First-principles data

HSE12 gives the (001) surface of BaPt4In6 (I-42m) (10.0 Å film) a theoretical VBM–CBM gap of 0.0 eV.
SOGGA predicts that Lu incorporated on the Ba sublattice (LuBa) in Ba3W2O9 (#167) (1 out of 6) has a total magnetization of the cell of 0.997 μ_B and a largest atomic spin magnetic moment of 0.291 μ_B.
r²SCAN+SOC predicts that RaAs3 (#12) has an average DOS within approximately ±0.4 eV of the Fermi level of 0.093 states/eV per atom.
r²SCAN+rVV10 predicts that the YCuPb (10-10) surface (#186) (t_film = 7.9 Å) (remark: doubtful: it includes the strain energy of another functional's geometry) has a surface energy σ of 1.6 J m-2.
HSE06 gives P substituting for S in Mg2Zn2STe3 (Pm) (1 in 4) a substitution energy E_sub of 2.8 eV.
PET-MAD-S 1.6 (machine-learned potential) gives SrGeF (#166) (remark: without LO-TO splitting) a top zone-centre optical mode of 285 1/cm.
HSEsol predicts that the Hg2ZnSTe2 (100) surface (#119) (t_film = 8.7 Å) (remark: doubtful: it includes the strain energy of another functional's geometry) has a surface energy σ of 0.2 J m-2.
LDA predicts that the Ni5As2 (110) surface (#72) (t_film = 10.3 Å) (remark: doubtful: it includes the strain energy of another functional's geometry) has a surface energy σ of 1.6 J m-2.
PBEsol gives a neutral Zr antisite on the Bi site (ZrBi) in Zr6RuBi2 (#157) (27 atoms per supercell, pure elements as reference) a defect formation energy of 1.9 eV.
HSE06 gives Sc2In2S (#166) an average DOS within approximately ±0.4 eV of the Fermi level of 0.487 states/eV per atom.
HSE06 predicts that a neutral vacant Si site (VSi) in Pt5AgSi (#123) (28 atoms per supercell, pure elements as reference) (remark: doubtful: it includes the strain energy of another functional's geometry) has a defect formation energy of 4.3 eV.
HSE06 gives the NbW2 (100) surface (#65) (t_film = 9.5 Å) a work function Φ of 4.2 eV.
r2SCAN predicts that Sn incorporated on the Ni sublattice (SnNi) in nickel trialuminide (NiAl3) (#62) (1 out of 8) has an average DOS within approximately ±0.4 eV of the Fermi level of 0.246 states/eV per atom.
PBEsol gives K3Mn2O8 (#166) an average DOS within approximately ±0.4 eV of the Fermi level of 0.468 states/eV per atom, a spin polarisation near the Fermi level of 56.15 % and a largest atomic spin magnetic moment of 0.368 μ_B.
PBEsol predicts that the Cr3Fe (0001) surface (#166) (t_film = 4.0 Å) has a work function Φ of 4.1 eV.
PBEsol predicts that La incorporated on the Sc sublattice (LaSc) in ScZrRuCo (#99) (1 out of 8) has a substitution energy E_sub of 1.6 eV.
r2SCAN predicts that Ru4CoAl5 (P4/mmm) has a V/N of 13 Å³ per atom.
r2SCAN gives the hexagonal cesium vanadium trichloride (11-20) surface (t_film = 14.4 Å) (remark: not the ground state) a surface energy σ of 0.2 J m-2.
vdW-DF3-opt2 gives the PbAl2ZrO6 (10-10) surface (#164) (t_film = 11.9 Å) (remark: doubtful: it includes the strain energy of another functional's geometry) a surface energy σ of -0.1 J m-2.
PBE0 predicts that ZnIn6GeN8 (#6) has a theoretical max. energy gap near E_F of 1.558 eV and a theoretical HOMO-LUMO gap of 1.558 eV.
WC gives BaMnRuP2 (#119) a net magnetization of 0.3 μB per atom.
r2SCAN gives W incorporated on the Sc sublattice (WSc) in 2H-ScCuO2 (#194) (1 out of 8) a substitution energy E_sub of 6.8 eV.
HSE06+D3(BJ) gives a freestanding sheet of Zr3VS8 (#166) (1-layer) a VBM depth below vacuum of 6.8 eV.
RS-DDH predicts that a neutral In interstitial in MoZnInF6 (P312) (27-atom cell) (remark: doubtful) has a total magnetization of the cell of 8 μ_B.
WC gives Pt4Ag (#12) a V/N of 15 Å³ per atom.
rev-vdW-DF2 gives a sheet of ScCl (R-3m) (1 layer) an average DOS within approximately ±0.2 eV of the Fermi level of 1.830 states/eV per atom.
HSE06 predicts that Nb incorporated on the Co sublattice (NbCo) in C15 TiCo2 (1 out of 16) has a substitution energy E_sub of -0.7 eV.
optB88-vdW predicts that the (110) surface of Ca5Ag4Zn (P4/mmm) (10.3 Å film) has an average DOS within approximately ±0.2 eV of the Fermi level of 0.788 states/eV per atom.
r²SCAN+D3(BJ) gives As incorporated on the Te sublattice (AsTe) (site 2 of 2) in ordered PtSSe0.5Te0.5 (#156) (1 out of 6) an a of 3.705 Å, a unit cell dimension c of 20.63 Å, a mean dopant–neighbour distance over the 3 closest atoms of 2.453 Å and a ΔV_atom/V_atom of -1.881 %.
r²SCAN+rVV10 gives a freestanding sheet of cobalt trichloride (CoCl3) (#148) (number of layers: 2) a mean nearest-neighbour (NN) spacing of 2.237 Å, an out-of-plane distance between the outermost atoms of 8.200 Å and an avg. interlayer spacing of 5.667 Å.
PBEsol+D3(BJ) predicts that the (001) facet of strontium orthosilicate (Sr2SiO4) (#70) (t_film = 16.1 Å) has a conduction band minimum below the vacuum level of 2.3 eV.
PBEsol+DMFT gives FeNi5 (#65) a theoretical VBM–CBM gap of 0.0 eV.